Ti2NbAl5 (space group Pmm2) / rev-vdW-DF2 / formation energy -0.40 eV per atom
Ta2TiNb3 (space group R-3m) / mBEEF / formation energy 0.15 eV per atom
Sc2ZrPdCu2Al3 (space group Amm2) / LDA (remark: doubtful: it includes the strain energy of another functional's geometry) / formation energy -0.59 eV per atom
ScGe2SbSeS4 (space group Cm) / HSE06 / formation energy -0.70 eV per atom
In5Ge (space group Cmmm) / r2SCAN+SOC (remark: doubtful: it includes the strain energy of another functional's geometry) / formation energy 0.11 eV per atom
Pd5Pt3Si4 (space group I-42m) / TPSS / formation energy -0.62 eV per atom
RbMg3ZnPAs2 (space group Pmm2) / vdW-DF3-opt1 / formation energy -0.62 eV per atom
K2CrH5 (space group P4/mmm) / r2SCAN / formation energy -0.26 eV per atom
BaPdTe2 (space group I-4m2) / WC / formation energy -0.99 eV per atom
AgCuZn4 (space group C2/m) / PET-OMat-S (machine-learned potential) / formation energy -0.03 eV per atom
Mg3ScGaO6 (space group R3m) / r2SCAN / formation energy -2.93 eV per atom
Mn2FeSi (space group P4/mmm) / PBEsol / formation energy -0.30 eV per atom
TiNi2Al (space group P4/mmm) / r2SCAN / formation energy -0.52 eV per atom
ordered Sn0.125Ge0.75Si0.125 (space group P3m1) / PET-MAD-S 1.6 (machine-learned potential) / formation energy 0.06 eV per atom
CaMg5Se6 (space group Cm) / MACE-MPA-0 (machine-learned potential) / formation energy -1.34 eV per atom
CaTlSbBr6 (space group P312) / PBEsol / formation energy -1.27 eV per atom
ordered Hf0.5Zr0.5S1.25Te0.75 (space group Pm) / r2SCAN+D3(BJ) / formation energy -1.55 eV per atom
CaAuO2 (space group C2/m) / vdW-DF2 / formation energy -1.96 eV per atom
TaMoN2 (space group Pmma) / mBEEF (remark: doubtful: it includes the strain energy of another functional's geometry) / formation energy -0.66 eV per atom
TiPdGeSi (space group Pmn21) / PET-MAD-S 1.6 (machine-learned potential) / formation energy -0.39 eV per atom
GdLiO2 (space group R-3m) / HSE06 / formation energy -2.83 eV per atom
Y2Ni8SnGe (space group Immm) / BLYP (remark: doubtful: it includes the strain energy of another functional's geometry) / formation energy -0.37 eV per atom
RbNaMg2As2 (space group P4mm) / SG4 / formation energy -0.57 eV per atom
SrZnO2 (space group Pnma) / LDA (remark: doubtful: this method may have relaxed the cell to another structure than the given one) / formation energy -2.64 eV per atom
MgPd5Te (space group P4/mmm) / vdW-DF-cx (remark: doubtful: it includes the strain energy of another functional's geometry) / formation energy -0.37 eV per atom
ZrTiAs2 (space group P63mc) / HSE06 / formation energy -1.19 eV per atom
Ca2CdSe3 (space group Immm) / LDA / formation energy -1.29 eV per atom
ZrVBi (space group I4/mmm) / PBEsol / formation energy -0.13 eV per atom
In3Ga2Al2N7 (space group I-4m2) / r2SCAN / formation energy -0.62 eV per atom
ordered Sr2BO3Br0.5Cl0.5 (space group P3m1) / optB88-vdW (remark: doubtful: it includes the strain energy of another functional's geometry) / formation energy -3.07 eV per atom
Heusler TiRu2Al (space group Fm-3m) / MS2 (remark: doubtful: it includes the strain energy of another functional's geometry) / formation energy -0.79 eV per atom
Cd4Hg2STe5 (space group P3m1) / LDA (remark: doubtful: it includes the strain energy of another functional's geometry) / formation energy -0.28 eV per atom